When perovskite CaPdH3 is calculated with PBEsol, Reuss's bound at 300 K, the BR (300 K, PBEsol) is 90 GPa.
We ran r2SCAN, from the optical spectrum on KIrO3 [Pm-3m] and found that its Drude plasma frequency is 4.63 eV.
We ran r2SCAN, of the electrons alone, at long wavelengths on Cs3LaF6 [R-3] and found that its RI is 1.457 and its birefringence is 0.002.
We ran r2SCAN+rVV10 on rhombohedral K2Sn2O3 [R-3m, No. 166] and found that its electron effective mass m* is 0.46 m₀.
When AsSeI [P21/c, No. 14] is calculated with r2SCAN+rVV10, the E_form is -0.18 eV atom⁻¹.
We ran HSE on TlScSe2 [P63/mmc] and found that its theoretical band gap is 0.79 eV.
When titanium(II) oxide (TiO) [Pm-3m, No. 221] is calculated with r²SCAN, the maximum local magnetic moment is 0.22 Bohr magnetons, the μ_0M_s is 0.21 T, the absolute spin polarisation at the Fermi level is 14 % and the E(lowest non-FM order) − E(FM) is 7 meV per magnetic atom.
When LiNbO3-type ZnGeO3 [R3c] is calculated with r²SCAN, the theoretical density is 6.52 g/cm^3, the decomposition energy (negative if stable) is 81 meV/atom and the atomization energy per atom is 4.47 eV atom⁻¹.